DFT results

With PBE+D3+SOC, we obtain for a thin film exposing the (10-10) face of magnesium telluride (about 12 Å thick, with Se for the outermost Te) an E_vac − E_VBM of 5.66 eV.
Calculations on a CuBiOTe(100) slab [#129] (6.0 Å film) with DFT (PBEsol) (remark: doubtful) yield a vacuum work function of 3.64 eV.
Calculations on the (010) surface of CoAl6 [Immm] (5.6 Å film) with DFT (PBE) yield a vacuum work function of 4.36 eV.
Calculations on CoNiSi4 [#12] with DFT (PBEsol) yield a separation of the closest pair of atoms of 2.284 Å.
Calculations on Ag substituting for Mn in MgMnTe2 [#115] (1 in 8) with DFT (PBE) yield a total magnetic moment per cell of 4 μB and a maximum local spin moment of 4.172 μB.
With DFT (PBE), we obtain for orthorhombic CaCl2 [Pnnm] (remark: doubtful: it includes the strain energy of another functional's geometry) an enthalpy of formation of -2.46 eV per atom. In experiments on CaCl2 (Pnnm), the formation enthalpy is -2.749 eV/atom.
With rSCAN, we obtain for Al substituting for Ge (site 6 of 7) in SiMo4Ge7 [#6] (14.3% Al) a density of states N(E) averaged over approximately E_F ± 0.4 eV of 0.272 states/eV per atom.
With HSEsol, we obtain for Al2AsP [#115] (remark: doubtful: it includes the strain energy of another functional's geometry) a mixing enthalpy with respect to F-43m AlP and F-43m AlAs of 6.689 meV per atom.
With vdW-DF-cx, we obtain for a GeSiO4(001) slab [#14] (4.7 Å film) a theoretical direct gap E_g,dir of 4.087 eV.
With MACE-MPA-0 (machine-learned potential), we obtain for a neutral Ge vacancy in Ge3N4 [I-43d] (28-atom cell, Ge-rich) a ΔE_f of 7.79 eV.
With PET-OMat-S (machine-learned potential), we obtain for Cd2MgZnS2Se2 [#42] an average volume per atom of 25.6 Å³/atom.
Calculations on Na2PdH4 [#139] with DFT (PBEsol) yield an ε_s of 7.1.